{"formula": "Pd6PtSn12", "sg": "R-3", "xc": "r²SCAN", "V/N [A^3/atom]": 23.6}
{"formula": "Ca2MgPtO6", "sg": "P2_1/c", "xc": "r²SCAN", "V/N [A^3/atom]": 11.5}